Task: estimate the PBEsol+DMFT result for WRu3 (Pm-3m).
Answer: highest long-lived on-site d-electron moment in the paramagnetic (PM) phase 0.138 μ_B, largest instantaneous d-shell moment m_inst 1.556 μ_B and quasiparticle mass renormalisation 1.173

Q: What does PBEsol+DMFT give for delafossite PdCoO2 (R-3m) (at 7.5 GPa)?
A: The highest long-lived on-site d-electron moment in the paramagnetic (PM) phase is 0.071 μ_B, the largest instantaneous d-shell moment m_inst is 1.026 μ_B and the quasiparticle mass renormalisation is 1.208.

Q: What does PBEsol+DMFT give for BaRh2Sn2 (I4/mmm)?
A: The highest long-lived on-site d-electron moment in the paramagnetic (PM) phase is 0.046 μ_B, the largest instantaneous d-shell moment m_inst is 1.144 μ_B and the quasiparticle mass renormalisation is 1.067.

Q: What does PBEsol+DMFT give for SrMnGe (P4/nmm)?
A: The highest long-lived on-site d-electron moment in the paramagnetic (PM) phase is 2.567 μ_B and the largest instantaneous d-shell moment m_inst is 3.003 μ_B.